First-principles data

When Sn3N4 (P31c) is calculated with LAK, the me* is 0.13 m0.
We ran PBE on Mg2SnGeN4 (Pc, no. 7) (+2% [001] uniaxial strain) and found that its me* is 0.21 m0.
When zinc aluminate spinel (biaxially strained by +2.4% in the (001) plane) is calculated with PBEsol, the me* is 0.33 m0.
We ran PBE on strontium gallium tantalate (I4/m, no. 87) (biaxially strained by -0.5% in the (001) plane) and found that its me* is 1.40 m0.
When Na2BiNbO6 (R3, no. 146) is calculated with PBE, the me* is 0.49 m0.
When ordered Sn0.2Ge0.1Si0.7 (Cm, no. 8) (biaxially strained by -2% in the (010) plane) is calculated with GLLB-SC, the me* is 0.30 m0.
We ran rev-vdW-DF2 on niobium oxytrichloride (P4_2/mnm, no. 136) (external pressure of 3 GPa) and found that its me* is 1.01 m0.
We ran MS2 on GeSi9 (R3m) and found that its me* is 0.28 m0.
When InGaSTe (Pm, no. 6) (biaxially strained by +2.4% in the (001) plane) is calculated with PBE (remark: doubtful: the k-points may have missed a band edge, or a crossing of bands), the me* is 0.40 m0.
When BaAg2O2 (I4_1/amd, no. 141) is calculated with r2SCAN, the me* is 0.89 m0.
We ran mBJ on Pb2ZrSnO6 (Pmm2) (+1.5% uniaxial strain along [100]) and found that its me* is 0.39 m0.
When TiGe2O6 (C2, no. 5) (-3% [001] uniaxial strain) is calculated with optB88-vdW, the me* is 1.32 m0.